Calculated properties

Calculations on CdZnO2 (P-4m2) (-0.75% uniaxial strain along [100]) with PET-MAD-S 1.6 (machine-learned potential) (remark: without LO-TO splitting) yield a top optical phonon of 507 cm⁻¹.